Calculated properties

crystal & symmetry & functional & remark & result & observed \\
\hline
Mg$_{4}$TeSe$_{2}$S & P$\bar{4}$m2 & r2SCAN+rVV10 and r2SCAN & - & strongest infrared line 275 cm-1; strongest infrared line's intensity 746 km/mol; total infrared intensity 2485 km/mol; highest polar longitudinal frequency 368 cm-1 & - \\
SiO$_{2}$ & C222 & hybrid DFT (HSE06) & - & electronic permittivity 1.93; refractive index 1.39; birefringence 0.022; reflectance below the gap 0.026; electronic polarisability 2.95 Å³ per formula unit & SiO2 (quartz): refractive index = 1.544 (at 589 nm, single tabulated index); SiO2 (quartz, P3121): size of the birefringence = 0.009 (amethyst quartz); SiO2 (α-quartz, P3121): electronic permittivity = 2.4 \\
InSbS & Cm & r2SCAN+rVV10 and r2SCAN & signs depend on the cell's orientation & piezoelectric strain coefficient (d31) 6.1 pC/N; piezoelectric strain coefficient (d32) 0.2 pC/N; piezoelectric strain coefficient (d33) -23.9 pC/N; piezoelectric strain coefficient (d35) -11.4 pC/N & - \\
PtSrF$_{6}$ & P$\bar{3}$1c & DFT (r2SCAN) & - & highest polar longitudinal frequency 635 cm-1 & - \\